{"formula": "BeCd4SSe4", "sg": "#44", "xc": "PBEsol", "calculated min. direct gap [eV]": 0.754}
{"formula": "ordered Hf0.5Ti1.5SiC3", "sg": "#156", "case": "(0001)-plane biaxial strain: -1.5%", "xc": "LDA", "calculated min. direct gap [eV]": 0.681}
{"formula": "Rb4Sb2Zn", "sg": "#166", "xc": "HSE06", "calculated min. direct gap [eV]": 1.403, "direction-averaged hole mass mh (harmonic mean) [m_e]": 1.916}
{"formula": "Li2ScGaS4", "sg": "I-4", "xc": "DD-r2SCANH", "calculated min. direct gap [eV]": 4.885}
{"formula": "Cs2PdTe2", "sg": "#71", "xc": "HSE06", "calculated min. direct gap [eV]": 2.088}
{"formula": "InGa2BP4", "sg": "R3m", "xc": "GW (G0W0 from r2SCAN)", "calculated min. direct gap [eV]": 0.920}
{"formula": "3R-molybdenum(IV) sulfide", "case": "uniaxially strained by -1% along [1-100]", "xc": "HSE06+D3", "calculated min. direct gap [eV]": 2.338, "strain energy Es [meV atom⁻¹]": 1.380, "uniaxial stress (tension positive) [GPa]": -2.350}
{"formula": "CdPb3S6Sn2", "sg": "#38", "xc": "r2SCAN", "calculated min. direct gap [eV]": 0.283}
{"formula": "I4InNaRb2", "sg": "#10", "case": "(100)-plane biaxial strain: -0.75%", "xc": "PBE0", "calculated min. direct gap [eV]": 4.256}
{"formula": "Ba2ClP", "sg": "#166", "xc": "HSE06", "calculated min. direct gap [eV]": 1.822}
{"formula": "LiInTe2", "sg": "P-3m1", "xc": "QSGW", "calculated min. direct gap [eV]": 1.836, "observed": "LiInTe2 (tetragonal, I-42d): band gap 1.5 eV (direct)"}
{"formula": "zinc blende Si0.5Ge0.5", "case": "+2.25% strain along the [110] axis, no transverse cell relaxation", "xc": "HSE06", "calculated min. direct gap [eV]": 2.236}
{"formula": "PdRb2SeTe", "sg": "#44", "xc": "HSE06", "calculated min. direct gap [eV]": 2.197}
{"formula": "YWN3", "sg": "Ama2", "xc": "r2SCAN+rVV10", "calculated min. direct gap [eV]": 1.997}
{"formula": "spinel GeN4Si2", "xc": "DD-r2SCANH", "calculated min. direct gap [eV]": 5.203}
{"formula": "monoclinic arsenic(III) selenide", "sg": "#14", "case": "uniaxially strained by -3% along [001]", "xc": "LDA", "calculated min. direct gap [eV]": 1.500, "observed": "unstrained As2Se3 (phase not stated): smallest direct gap 2.0 eV (single crystal, 300 K, optical absorption)"}
{"formula": "Cu3O2Rb", "sg": "#164", "xc": "HSE06", "calculated min. direct gap [eV]": 2.859}
{"formula": "Pb2S2SnTe", "sg": "#164", "case": "pressure: 2 GPa", "xc": "HSE06", "calculated min. direct gap [eV]": 0.448}
{"formula": "Br2S2Zr", "sg": "#12", "case": "(001)-plane biaxial strain: -1%", "xc": "HSE06+D3", "calculated min. direct gap [eV]": 2.426, "strain energy Es [meV atom⁻¹]": 1.491, "mean biaxial stress (tension positive) [GPa]": -0.832}
{"formula": "CdPbS2", "sg": "#166", "xc": "evGW@r2SCAN", "calculated min. direct gap [eV]": 1.816}
{"formula": "RbYIn2Br6", "sg": "R3", "case": "on the lattice of RbYIn2Cl6", "xc": "HISS", "calculated min. direct gap [eV]": 3.674}
{"formula": "zinc blende magnesium selenide", "case": "(111)-plane biaxial strain: +1.5%", "xc": "GLLB-SC", "calculated min. direct gap [eV]": 4.764, "observed": "unstrained MgSe (zincblende, F-43m): band gap 4.0 eV"}
{"formula": "BaSeBr", "sg": "Immm", "case": "-3% uniaxial strain along [010]", "xc": "r2SCAN", "calculated min. direct gap [eV]": 2.067}
{"formula": "O6Os2Sr", "sg": "#162", "xc": "LDA", "remark": "doubtful: the gap is so narrow that the bands may be crossed or inverted", "calculated min. direct gap [eV]": 0.180}